Computed values

Within PET-OMat-S (machine-learned potential), tetragonal gallium tin telluride Ga2SnTe in I-42d is found to have a lowest zone-centre optic mode frequency (negative when imaginary) of 41.78 cm-1.